r2SCAN+rVV10 predicts that methoxo(methyl)bis(methylcyclopentadienyl)hafnium adsorbed on amorphous Si3N4 with F and NH surface densities of 4.3 and 4.3 nm⁻², respectively (surface cell area 1.16 nm²) (remark: not checked against measurements; one patch of a glass that a learned potential made; the slab has a lower form) has an adsorption energy for molecular (undissociated) adsorption, negative if favourable of -1.03 eV. ωB97M-V//r2SCAN+rVV10 gives MoO2Cl2 adsorbed on a full inhibitor layer of (dimethylamino)trimethylsilane (bound by SiMe3(NMe2) + F* → C2H6N* + SiC3H9F; 2.5 per nm²) on fluorine-functionalized amorphous HfO2 at a coverage of 6.7 F/nm² (surface cell area 1.19 nm²) (remark: not checked against measurements; includes a rearrangement of the surface; one patch of a glass that a learned potential made; the slab has a lower form) an adsorption energy for molecular (undissociated) adsorption, negative if favourable of -1.29 eV.